DFT results

compound	symmetry	case	theory	result
PtPdSi	No. 12	-	GGA-PBEsol	density of states within about 0.2 eV of the Fermi energy 0.313 states/eV per atom
HfZr$_{3}$O$_{8}$	No. 71	neutral Vac$_{O}$ defect (site 3 of 3), 24-atom cell	WC	calculated largest energy gap near the Fermi level 2.423 eV; calculated E$_{LUMO}$ − E$_{HOMO}$ 0.604 eV